Simulation summary

formula & symmetry & case & functional & remark & result \\
\hline
TaSn$_{2}$S$_{4}$Se$_{2}$ & - & Te at the S position (next to 3 Sn) in a sheet, 1 out of 12 & vdW-DF2 & - & density of states N(E) averaged over approximately E$_{F}$ ± 0.4 eV 0.283 states/eV per atom \\
Ru2B3 & P63/mmc & Y substituting for Ru, 25% Y & HSE06 & - & density of states N(E) averaged over approximately E$_{F}$ ± 0.4 eV 0.167 states/eV per atom \\
Ba$_{2}$SrTaO$_{6}$ & P2$_{1}$/c & - & LDA & - & density of states N(E) averaged over approximately E$_{F}$ ± 0.4 eV 0.950 states/eV per atom \\
Zr2Si & I4/mcm & Ni substituting for Si, 1 in 8 & r²SCAN & - & density of states N(E) averaged over approximately E$_{F}$ ± 0.4 eV 0.705 states/eV per atom \\
La4GaSn3 & Pmm2 & Pb substituting for Ga, 1 in 4 & r²SCAN+SOC & - & density of states N(E) averaged over approximately E$_{F}$ ± 0.4 eV 0.756 states/eV per atom \\
W$_{2}$Cr$_{2}$CN$_{3}$ & P-6m2 & - & r²SCAN & - & density of states N(E) averaged over approximately E$_{F}$ ± 0.4 eV 0.558 states/eV per atom \\
Co$_{2}$AlSi$_{2}$ & P-3m1 & Ge at the Co position, 1 out of 12 & GGA-PBEsol & - & density of states N(E) averaged over approximately E$_{F}$ ± 0.4 eV 0.251 states/eV per atom \\
Sc$_{6}$Ag$_{5}$Cu & Immm & neutral Sc vacancy (next to 6 Ag, 2 Cu and 6 Sc), 24-atom supercell & r²SCAN & - & density of states N(E) averaged over approximately E$_{F}$ ± 0.4 eV 0.817 states/eV per atom \\
AgBi$_{2}$F$_{8}$ & C2/m & - & GGA-PBEsol & - & density of states N(E) averaged over approximately E$_{F}$ ± 0.4 eV 0.330 states/eV per atom; shear modulus (VRH average) 24.25 GPa; aggregate Young's modulus Y (VRH) 62.73 GPa; ν$_{VRH}$ 0.294; longitudinal sound velocity v$_{l}$ (polycrystalline) 3.325 km s⁻¹; polycrystalline shear wave velocity 1.797 km s⁻¹ \\
BaCuSn & P6$_{3}$/mmc & neutral Sn vacancy, 24-atom supercell & HSE06 & - & density of states N(E) averaged over approximately E$_{F}$ ± 0.4 eV 0.423 states/eV per atom \\
YB4 & P4/mbm & S substituting for B (site 2 of 3), 3.12% S & HSE06 & - & density of states N(E) averaged over approximately E$_{F}$ ± 0.4 eV 0.116 states/eV per atom \\
Ca3Ir2Zn3 & Cmcm & - & r²SCAN & - & density of states N(E) averaged over approximately E$_{F}$ ± 0.4 eV 0.368 states/eV per atom \\
Ti$_{5}$Al$_{2}$C$_{2}$N & R-3m & neutral interstitial O atom, 40-atom supercell & OFR2 & - & density of states N(E) averaged over approximately E$_{F}$ ± 0.4 eV 0.377 states/eV per atom \\
Mg$_{5}$Pt$_{4}$Zn$_{4}$ & P-1 & neutral Pt-on-Zn antisite, 26-atom supercell & GGA-PBEsol & - & density of states N(E) averaged over approximately E$_{F}$ ± 0.4 eV 0.286 states/eV per atom \\
ordered In$_{0.5}$Ga$_{1.5}$NSb & R3m & neutral Sb-on-In antisite, 32-atom supercell & GGA-PBEsol & - & density of states N(E) averaged over approximately E$_{F}$ ± 0.4 eV 0.264 states/eV per atom \\
Ir$_{3}$Si & I4/mcm & Bi at the Si position, 12.5% Bi-doped & LDA & doubtful: the average over energy may be far from the value at the Fermi level itself, and can even change the other way & density of states N(E) averaged over approximately E$_{F}$ ± 0.4 eV 0.596 states/eV per atom \\
ScPdAuZn & F-43m & - & HSE06 & - & density of states N(E) averaged over approximately E$_{F}$ ± 0.4 eV 0.387 states/eV per atom \\
Sr$_{2}$Zn$_{4}$In$_{3}$Ge & C222 & Hg at the Zn position (site 2 of 3), 1 out of 12 & v2-sregTM & - & density of states N(E) averaged over approximately E$_{F}$ ± 0.4 eV 0.363 states/eV per atom \\
SrIr2In2 & P4/nmm & neutral In-on-Ir antisite (4-fold site), 30-atom cell & HSE12s & - & density of states N(E) averaged over approximately E$_{F}$ ± 0.4 eV 0.373 states/eV per atom \\
Ti$_{2}$V$_{6}$C$_{4}$As$_{3}$P & Cm & - & r²SCAN & doubtful: the average over energy may be far from the value at the Fermi level itself, and can even change the other way & density of states N(E) averaged over approximately E$_{F}$ ± 0.4 eV 0.410 states/eV per atom \\
SrCu2Si2 & I4/mmm & - & GGA-PBEsol & - & density of states N(E) averaged over approximately E$_{F}$ ± 0.4 eV 0.333 states/eV per atom \\
CaCu$_{4}$In & F-43m & neutral interstitial N atom, 24-atom supercell & r²SCAN & - & density of states N(E) averaged over approximately E$_{F}$ ± 0.4 eV 0.375 states/eV per atom \\
Hf$_{5}$Bi$_{4}$ & I4/m & - & HSE06 & - & density of states N(E) averaged over approximately E$_{F}$ ± 0.4 eV 0.751 states/eV per atom \\
Hf5CuSb3 & P63/mcm & neutral Hf vacancy (7-fold site), 36-atom cell & r²SCAN & - & density of states N(E) averaged over approximately E$_{F}$ ± 0.4 eV 0.537 states/eV per atom \\